DFT results

PBEsol gives NiO2F (C222_1) a DOS near E_F (about ±0.2 eV) of 0.560 states/eV per atom, a shear modulus (VRH average) of 45.06 GPa, a Young's modulus E in the Hill approximation of 117.5 GPa, a VRH Poisson's ratio of 0.304, an isotropic aggregate V_P of 5.735 km/s and a speed of sound (shear waves, polycrystal) of 3.043 km/s.
LDA gives Ta3V2N5 (P-6m2) a DOS near E_F (about ±0.2 eV) of 0.129 states/eV per atom.